First-principles data

α-Co2Si, reaction: uptake_S; the RPA on a reaction (on r2SCAN's orbitals); energy released on reaction with solid S (RPA): 0.89 eV per S atom